| Formula | Symmetry | Case | Method | Calculated band gap [eV] | experimental value |
|---|---|---|---|---|---|
| GaAlIn2P4 | P3m1 | - | HSE06@PBE | 1.71 | Al0.25Ga0.25In0.5P (alloy, F-43m): band gap 2.25 eV (disordered alloy, at direct-indirect crossover composition) |
| Cu2CoSnS4 (copper cobalt tin sulphide) | Fmm2 | - | DFT-r2SCAN | 0.48 | - |
| SnZnCdO4 | Pmma | - | DFT-r2SCAN | 1.14 | - |
| IrAsF | P3m1 | pressurized to 2 GPa | rev-vdW-DF2 | 0.00 | - |
| MoTaTi2Si4 | Pmm2 | +1.5% biaxial strain parallel to (001) | WC | 0.00 | - |
| L10 NiZn | P4/mmm | +3% biaxial strain in the (001) plane | WC | 0.00 | - |
| Al2GaScN4 | P3m1 | - | rSCAN | 3.42 | - |
| AlGaAsSb | R3m | strained +2.25% in shear between [0001] and [1-100] | DFT-PBE | 0.00 | - |
| Mo2Ti | Fmmm | +1.5% biaxial strain parallel to (010) | rSCAN | 0.00 | - |
| SnGe2Si3N8 | Pm | - | HSE06@PBE | 3.76 | - |
| Li6NBr3 | C2/m | - | GW (G0W0 from PBE) | 3.84 | - |
| TaS4 | P4/mcc | - | DFT-PBE | 0.00 | - |